1. hydroxylated monoclinic HfO₂ (001) facet with 7.6 μ-OH groups per nm², surface O atom (bonded to H and 2 Hf, and to Hf of the adsorbate; 0.2 Å above the adsorbate-free surface's top heavy atom) beside the adsorbed product of the step O-HfCl3* + H2O → O-HfCl2(OH)* + HCl (earlier: HfCl4 binds at O-H and loses Cl as HCl), adsorbate coverage of 0.95 per nm²: r2SCAN ΔSCF on r2SCAN+rVV10 geometries (remark: its lab check passed, but had no case like this; the product may have lower forms) BE(O 1s) relative to E_vac of the surface prior to adsorption (single-line experimental calibration) 537.29 eV, ΔBE(O 1s) vs. the substrate peak 1.98 eV, initial-state component of the O 1s binding energy shift with respect to the substrate line 1.05 eV, screening component of the substrate-referenced oxygen 1s binding-energy shift 0.93 eV
2. hydroxylated α-Al2O3(0001), with 5.1 terminal OH and 5.1 bridging OH per nm², surface O atom (bonded to 2 H and Al; donating an H bond to O; 0.3 Å below the adsorbate-free surface's top heavy atom) beside intact adsorbed acetic acid, coverage 0.73 per nm²: HSE06 ΔSCF on r2SCAN+rVV10 geometries (remark: a bond of the surface opens) BE(O 1s) relative to E_vac of the surface prior to adsorption (single-line experimental calibration) 539.61 eV, ΔBE(O 1s) vs. the substrate peak 3.12 eV